DFT results

- (101)-oriented Ga<sub>6</sub>La surface (space group No. 125), film thickness 9.4 Å: DFT-PBEsol surface formation energy 0.98 J m⁻²
- Al<sub>3</sub>GaN<sub>3</sub>P (space group No. 38), neutral antisite Al on the Ga sublattice, 64-atom simulation cell, with respect to the elemental phases: BLYP (remark: doubtful: it includes the strain energy of another functional's geometry) defect formation enthalpy ΔH<sub>f</sub> -1.77 eV
- Zn<sub>3</sub>BeS<sub>4</sub> (space group No. 121): PET-OMat-S (machine-learned potential) Hill-averaged shear modulus G<sub>H</sub> 40.12 GPa, E<sub>Hill</sub> 102.1 GPa, elastic stiffness c11 110.3 GPa, elastic stiffness c12 57.21 GPa, elastic stiffness c13 57.11 GPa, elastic stiffness c33 108.6 GPa
- (110)-oriented Fe<sub>3</sub>Ta<sub>2</sub>La surface (space group No. 123), film thickness 8.6 Å: DFT-PBEsol work function φ 3.55 eV